{"compound": "MnFe2Ni9", "space_group": "Cmmm", "system": "+1.5% biaxial strain in the (100) plane", "method": "LAK", "near-Fermi-level density of states (DOS, window half-width ≈ 0.4 eV) [states/eV per atom]": 0.412, "spin polarisation of the electronic states near the Fermi level [%]": -38.57, "largest single-site spin moment (m_max) [μB]": 3.660}